Calculated properties

Calculations on CaMgCuGa (C2/m) with r²SCAN yield a colour CIELAB (L*) of 84, a colour CIELAB (a*) of 0.00, a colour CIELAB (b*) of 4 and a colour CIELAB (C*) of 5.